DFT results

Formula, Space group, System, Method, Remark, Log10 of the solubility in B atoms per host atom (100 °C), Log10 of the solubility in B atoms per host atom (400 °C), Log10 of the solubility in B atoms per host atom (800 °C)
AuAl2, "Fm-3m, No. 225", "boron interstitial, B on the Au site with the host atom pushed off it, p(B2H6) = p(H2) = 1 bar, assuming no compound formation", PBEsol on rescaled r²SCAN geometries, "not checked against measurements; the lowest interstitial has a host atom off its site, which may take a high barrier to reach", -27.4, -12.5, -5.5
V, "Im-3m, No. 229", "bound vacancy–boron pair, exposed to B2H6 and H2 at 1 bar each, equilibrium vacancy population, compound formation suppressed", r2SCAN meta-GGA, "not checked against measurements; run without spin, though r2SCAN would give the crystal moments; beyond the dilute limit, so only a formal value", 3.0, 4.3, 5.1